First-principles data

Crystal & Case & Method & Remark & Result \\
\hline
Si(100)-(2×1) with the dangling bond of every dimer atom saturated by one H & C atom (in C5H6F3O2; bonded to 3 F and C) of reacted trifluoroacetylacetone (enol) (turned into C5H6F3O2 (with H from the slab, on Si)), surface coverage 0.85 nm⁻² & HSE06 ΔSCF on r²SCAN+rVV10 geometries & its lab check passed, but had no case like this; other products may be lower & core-level C 1s binding energy (from the vacuum level of the adsorbate-free surface, calibrated to one measured line) 296.89 eV \\
gaseous bis(acetylacetonato)platinum (Pt(acac)2) & C atom (bonded to O and 2 C; one of 4 alike), single molecule in vacuum & PBEsol ΔSCF on r²SCAN+rVV10 geometries & its lab check passed, but lacked some of these elements & core-level C 1s binding energy (from the vacuum level, calibrated to one measured line) 291.95 eV; core-level C 1s binding-energy shift (relative to C bonded to 4 H in gaseous CH4) 1.11 eV \\
pristine CoSi2(111) terminated by a complete Si–Co–Si triple layer & C atom (in CO; bonded to O, and to Co of the surface) of reacted W(CO)6 (split into C5O5W (on Co and Si) and CO (on Co)), surface coverage 0.91 nm⁻² & RPBE ΔSCF on r²SCAN+rVV10 geometries & its lab check passed, but had no case like this; other products may be lower & core-level C 1s binding energy (from the Fermi level, calibrated to one measured line) 285.83 eV \\
O-covered Ir(111) (0.25 ML, fcc sites, 2×2) & C atom (bonded to 3 H and N; one of 6 alike) of intact adsorbed SiH(NMe2)3, surface coverage 0.98 nm⁻² & PBEsol ΔSCF on r²SCAN+rVV10 geometries & its lab check passed, but had no case like this; at best metastable, as a reacted form is lower & core-level C 1s binding energy (from the Fermi level, calibrated to one measured line) 285.14 eV \\